{"formula": "cubic CuZnSb", "sg": "F4̄3m", "xc": "r2SCAN", "ΔEf [eV/atom]": -0.03}
{"formula": "monoclinic LiSeH", "sg": "Cc", "xc": "r²SCAN+rVV10", "pressure coefficient of the mean refractive index [10⁻³ per GPa]": 30.62, "maximum acousto-optical figure of merit n⁶p²/(ρv³) for longitudinal sound waves [10⁻¹⁵ s³/kg]": 41.49, "max. Brillouin FOM (n⁷p²/ρv) [10⁻⁹ m² s/kg]": 705.3}
{"formula": "orthorhombic InOI", "sg": "Pmmn", "xc": "r2SCAN", "mass density [g/cc]": 5.68, "decomposition energy (negative if stable) [meV/atom]": 35, "cohesive energy per atom [eV/atom]": 3.44}
{"formula": "cubic KIO₃", "sg": "I23", "experimental value": "KIO3 (P1): formation enthalpy = -501.4 kJ/mol, or -1.039 eV/atom (298 K)", "xc": "r2SCAN", "ΔEf [eV/atom]": -0.99}
{"formula": "tetragonal LuSeS", "sg": "P4/nmm", "xc": "vdW-DF3-opt2", "net spin moment [μB per atom]": 0.00}
{"formula": "trigonal HgIn₂NbF₆", "sg": "P3̄", "xc": "r²SCAN+rVV10", "ΔEf [eV/atom]": -2.36}
{"formula": "orthorhombic SbOCl", "sg": "Pnma", "xc": "the Bethe-Salpeter equation (on r²SCAN's bands)", "BSE-calculated electron–hole binding energy of the lowest-lying spin-singlet exciton [eV]": 0.501, "ΔEST [meV]": 359.1}
{"formula": "monoclinic Mg₇Zn₂Te₃O₁₈", "sg": "C2/c", "xc": "r2SCAN", "mass density [g/cc]": 4.86, "cohesive energy per atom [eV/atom]": 4.57}